Calculated properties

[DFT (LDA)] inverse perovskite Sc3InN: DOS near E_F (about ±0.4 eV) = 0.425 states/eV per atom
[DFT-PBEsol] CoCuAl2 [P4/mmm]: elastic tensor component C12 = 102.0 GPa, elastic tensor component C13 = 138.4 GPa, elastic tensor component C33 = 182.8 GPa, elastic tensor component C44 = 125.6 GPa, maximum atom-resolved spin moment = 0.371 μB, Hill-averaged Poisson ratio = 0.295